r²SCAN+rVV10 run on Si dangling bond (backed by three O) near the interface of SiO2 on Si(001) under 1.5% biaxial tension, 3.6 Å into the amorphous SiO2 from interface 2, total charge 0, reaction: Si• + H2 → Si-H + H (remark: one path at one site in one model; the same calculation in HSE06 missed its lab check) finished: forward activation energy = 0.48 eV, reverse activation energy = 0.08 eV, energy of reaction (final minus initial state) = 0.40 eV